Relaxed structures from a DFT study of perovskite PbTiO3; (111) film at +2% biaxial strain

They can include metastable forms, forms that only their symmetry keeps from distorting, and reference structures, such as a clean host or a free molecule. Many lattices were held, and may come from another functional. Learned potentials proposed many of the starting structures, and made any amorphous part.

A crystal, started in the perovskite structure (PbTiO3), relaxed in PBEsol while clamped as a (111) film:
{"group": "Cm", "cell": {"a": 5.501, "b": 5.757, "c": 4.066, "beta": 91.94}, "sites": [["O", "2a", 0.4788, 0, 0.034], ["O", "4b", 0.2272, 0.2488, 0.5399], ["Pb", "2a", 0.0089, 0, 0.9287], ["Ti", "2a", 0.0005, 0.5, 0.4724]]}

A crystal, started in the perovskite structure (PbTiO3), relaxed in r2SCAN+rVV10 while clamped as a (111) film:
{"group": "Cm", "cell": {"a": 5.5, "b": 5.75, "c": 4.076, "beta": 91.58}, "sites": [["O", "2a", 0.4807, 0, 0.0351], ["O", "4b", 0.2293, 0.249, 0.5406], ["Pb", "2a", 0.005, 0, 0.9278], ["Ti", "2a", 0.4983, 0, 0.4709]]}

A crystal, started in the perovskite structure (PbTiO3), relaxed in LDA while clamped as a (111) film:
{"group": "Cm", "cell": {"a": 5.462, "b": 5.659, "c": 3.991, "beta": 91.65}, "sites": [["O", "2a", 0.4787, 0, 0.0269], ["O", "4b", 0.2281, 0.2478, 0.5368], ["Pb", "2a", 0.0086, 0, 0.9384], ["Ti", "2a", 0.4992, 0, 0.4761]]}
